Ta<sub>2</sub>MoCo (#123) | HSE06 | min. optical phonon freq. at Γ (imag. as negative): 89.63 cm⁻¹
Si<sub>4</sub>Sn<sub>3</sub>Ge (#1) | HSE06 | V/N: 25.3 Å^3/atom
CrCo<sub>2</sub> (#194) | RPA@r2SCAN (remark: doubtful: it includes the strain energy of another functional's geometry) | E<sub>f</sub>: 0.19 eV per atom
HfZrGe<sub>2</sub>As<sub>2</sub> (#99) | PBEsol | E<sub>f</sub>: -0.77 eV per atom
SrSbAs (#156) | PBEsol | min. optical phonon freq. at Γ (imag. as negative): 81.74 cm⁻¹
GaBNAs (#156) | r2SCAN | maximum zone-centre vibrational frequency of the computational cell: 861.3 cm⁻¹
Sc<sub>2</sub>ZnO<sub>4</sub> (#160), at 4 GPa | r2SCAN | a-axis lattice constant: 3.350 Å | c: 25.79 Å | crystal density: 4.357 g/cm³ | mean NN distance: 1.997 Å | shortest O nearest-neighbour distance: 1.934 Å | maximum first-shell O–neighbour separation r<sub>max</sub>: 2.167 Å
NiAuAl2 (R3m) | r2SCAN | min. optical phonon freq. at Γ (imag. as negative): 71.85 cm⁻¹